| Crystal | System | Functional | Remark | Result |
|---|---|---|---|---|
| organosilicate glass (SiCOH) with CH3/Si = 1 (Si₂₂C₂₂O₃₃H₆₆ model) | reaction Si-CH3 + HCl → Si-Cl + CH4 of one molecule with one Si-CH3 bond, site selected as typical, Si–C distance 1.84 Å, first shell of 3 O and 1 C for the attacked Si, 3 H and 1 Si for the leaving C, Si–C–neighbor angles 110°, 111°, 112° | r²SCAN+rVV10 | the glass is a bond-switching model | zero-point correction to the energy of the molecule beside the bond before it reacts (relative to the free gas and the empty glass) 0.05 eV; zero-point correction to the transition-state energy (relative to the free gas and the empty glass) 0.08 eV; zero-point correction to the reaction energy (from the free gas and the empty glass, with the by-product removed to the gas) 0.07 eV |
| Al₂O₃ in the amorphous state | reaction Al-O + H2S → Al-SH + H-O of one molecule with one Al-O bond, representative scissile bond of 1.75 Å, attacked Al center 4-fold coordinated by O, departing O 3-fold by Al, angled 123° and 132° from that bond | r²SCAN+rVV10 | a learned potential made the glass; other bonds change too | zero-point correction to the energy of the molecule beside the bond before it reacts (relative to the free gas and the empty glass) 0.16 eV |
| hydrogenated amorphous silicon carbide (SiC:H) with 42% H (modelled as Si40C44H60) | reaction Si-CH3 + H2 → Si-H + CH4 of one molecule with one Si-CH3 bond, at one 1.89 Å bond picked for a low transition state, with the attacked Si bonded to 3 C and 1 Si, and the leaving C to 3 H and 1 Si at angles of 107°, 107° and 119° to the bond | r²SCAN+rVV10 | the glass is a bond-switching model | zero-point correction to the energy of the molecule beside the bond before it reacts (relative to the free gas and the empty glass) 0.13 eV; zero-point correction to the reaction energy (from the free gas and the empty glass, with the by-product removed to the gas) 0.16 eV |
| InGaZnO₄ in the amorphous state | reaction Zn-O + H2O → Zn-OH + H-O of one molecule with one Zn-O bond, single site picked for low TS energy, d(Zn–O) = 1.97 Å, attacked Zn coordination 4 O, leaving O coordination 2 Zn + 2 In, angles to the bond at that O = 84°, 113°, 166° | r²SCAN+rVV10 | a learned potential made the glass; other bonds change too | zero-point correction to the energy of the molecule beside the bond before it reacts (relative to the free gas and the empty glass) 0.12 eV |